{"formula": "alpha-quartz silica", "sg": "P3₂21, trigonal", "case": "Sn_{Si}-Al_{Si} complex, net spin 1 μB at charge 0 and 0 μB at charge -1", "xc": "HSE06 hybrid DFT", "remark": "the pair isn't bound at some charges", "transition level above valence band (0/-1) [eV]": 1.54, "transition level below conduction band (0/-1) [eV]": 6.29}